With RPA (VASP, free layers: 2, layers: 4), we obtain for oxygen on Ir(111) a O adsorption energy from 1/2 to 1 ML of -0.375 eV.